Computed values

DFT-HSE06 predicts that a C-for-N substitution next to a C-for-N substitution in wurtzite aluminum nitride (charge +3, spin 1/2, about Cs symmetry, nucleus: Al with 3 N at 1.85 to 1.86 Å and 2 C at 2.05 to 2.30 Å, 2.05 Å from the atom with the most spin) (remark: the isotropic part lacks core polarization) has a principal ²⁷Al hyperfine value (smallest in size) of 85.2 MHz, a principal ²⁷Al hyperfine value (middle in size) of 86.1 MHz and a principal ²⁷Al hyperfine value (largest in size) of 113 MHz.